Al1 N1, Y–vacancy complex (Y_{Al}–V_{N}), charge +2, spin 1/2, about Cs symmetry, nucleus: N with 4 Al at 1.82 to 1.91 Å, 1.82 Å from the atom with the most spin, mean of 2 alike / r2SCAN on HSE06 geometries (remark: the sign means little, as η is near 1) / quadrupole coupling eQVzz/h of ¹⁴N: -0.20 MHz